Calculations on CaSe4Br6 (P-1) with r2SCAN+rVV10 yield a smallest selenium–selenium separation d_min of 2.37 Å, a minimum Se–Br interatomic distance of 2.56 Å and a minimum Ca–Br interatomic distance of 2.81 Å.

Calculations on RbMnThS4 (rubidium manganese thorium sulfide) (P-1) with r2SCAN+rVV10 yield a minimum Mn–S interatomic distance of 2.23 Å, a minimum Th–S interatomic distance of 2.75 Å and a minimum Rb–S interatomic distance of 3.33 Å.

Calculations on Na3Ag3MnCl8 (sodium silver manganese chloride) (R-3m) with r2SCAN+U yield a minimum Mn–Cl interatomic distance of 2.57 Å, a minimum Ag–Cl interatomic distance of 2.77 Å and a minimum Na–Cl interatomic distance of 2.79 Å.

Calculations on Ni2SnTe2 (nickel tin telluride) (P63/mmc) with r2SCAN+rVV10 yield a minimum Ni–Te interatomic distance of 2.54 Å and a minimum Ni–Sn interatomic distance of 2.60 Å.

With r2SCAN, we obtain for La2RuPt3Si4 (P-4m2) a minimum Pt–Si interatomic distance of 2.45 Å, a minimum Ru–Si interatomic distance of 2.46 Å and a minimum La–Pt interatomic distance of 3.23 Å.

Calculations on Zr5Nb (Cmmm) with r2SCAN yield a minimum Zr–Nb interatomic distance of 2.83 Å and a smallest zirconium–zirconium separation d_min of 3.10 Å.

Calculations on K2Te2 (potassium ditelluride) (P-62m) with r2SCAN+rVV10 yield a smallest tellurium–tellurium separation d_min of 2.80 Å and a minimum K–Te interatomic distance of 3.51 Å.

With r2SCAN, we obtain for the La-Ru-Rh compound La8Ru3Rh (Cm) a minimum La–Ru interatomic distance of 2.46 Å and a minimum La–Rh interatomic distance of 2.74 Å.